Calculated properties

According to GGA-PBEsol, indium bismuthide (InBi) (space group P-6m2) has a DOS within ~0.2 eV of EF of 0.513 states/eV per atom and a Fermi-surface average of vF of 10.82 10⁵ m/s.
According to DFT-LDA, a free-standing 2D crystal of HfPtSe2Te2 (space group Cm) (layer count 2) has a DOS within ~0.2 eV of EF of 0.187 states/eV per atom.
According to r²SCAN, a Pd7Cu5(100) slab (space group C2/m) (10.8 Å thick) has a DOS within ~0.2 eV of EF of 1.216 states/eV per atom.
According to DFT-LDA, a CaYAuGe(110) slab (space group F-43m) (7.5 Å thick) (remark: doubtful) has a DOS within ~0.2 eV of EF of 0.261 states/eV per atom.